Simulation summary

GaSb grown at 520 °C (anion share 0.5) with Si at a doping level of 10^18.1 cm⁻³ | VASP (PBEsol with hybrid band edges) | decimal logarithm of the hole number density per cubic centimetre 18.20 | acceptor depth 0.0101 eV | log10 of the compensating charge density in e/cm³ 14.3 | decimal logarithm of the solubility in atoms per cubic centimetre 19.34 | dopant supersaturation -0.375 eV
hexagonal Cu2CeO3 (P6_3cm) | r²SCAN | formation energy from the elements -1.96 eV/atom
BiCuSe2 (P63mc) | r2SCAN+rVV10 | ρ_calc 7.41 g cm⁻³ | energy relative to the most stable decomposition products 25 meV/atom | atomisation energy per atom 3.33 eV/atom
ZnTe, doped with 10^19 cm⁻³ Li, grown at 900 °C with anion share 1 | HSE (33% exact exchange) with PBEsol spin-orbit shift | acceptor depth 0.0447 eV
orthorhombic indium(I) bromide (InBr) (Cmcm) | r2SCAN+rVV10 | formation energy from the elements -0.74 eV/atom [measured: formation enthalpy = -175.3 kJ/mol (298.15 K)]
cation-initiated In4PAs3 on AlIn3As4 under +2.2% strain | HSE06 with PBE spin-orbit shift and PBE potential alignment (remark: positive if it keeps its carrier in the second material) | ΔEv -0.0499 eV | conduction band offset (CBO) -0.191 eV
cubic Ni2Lu2O7 (Fd-3m) | r²SCAN | calculated Eg^dir 1.00 eV
orthorhombic AlReSi (Cmcm) | r²SCAN | calculated bandgap energy 0.47 eV
hexagonal YLa(0001) (P-6m2) | GGA-PBE | specific surface energy 0.81 J/m^2
Ni4BiSb3 (Pmm2) | r²SCAN | formation energy from the elements -0.18 eV/atom
monoclinic MgCu2GeO4 (C2/c) | DD-r2SCANH with spin-orbit coupling | lowest direct band-to-band transition energy minus band gap in DD-r2SCANH 0.04 eV
tetragonal Co2TbP2 (I4/mmm) | r²SCAN | volume 13.8 A^3/atom